Computed values

CaFI/gallium selenide heterobilayer by r2SCAN+rVV10 -> binding energy 10.4 meV/Å², spacing 3.73 Å, interface dipole -0.0515 eV
indium monoselenide/molybdenum trioxide heterobilayer by r2SCAN+rVV10 (remark: unreliable, as it has next to no gap) -> binding energy 8.96 meV/Å², spacing 2.99 Å, interface dipole -0.769 eV
MoSSe on WS2 by r2SCAN+rVV10 -> binding energy 17.8 meV/Å², spacing 3.52 Å, interface dipole -0.0294 eV
boron nitride/gallium selenide heterobilayer by r2SCAN+rVV10 -> binding energy 14.3 meV/Å², spacing 3.57 Å, interface dipole -0.119 eV